Computed values

* cubic TaAlPt4 (F-43m): EAM (force field) (remark: without LO-TO splitting) highest-frequency Γ mode without LO–TO splitting 210 cm^-1
* pyrite-type GeN2, +1.5% biaxial (001) strain at constant perpendicular cell length: DFT-PBEsol lowest optical phonon frequency at Γ (imaginary shown as negative) 208.4 cm^-1, ⟨ε∞⟩ 7.823, static refractive index n(0) averaged over directions 2.797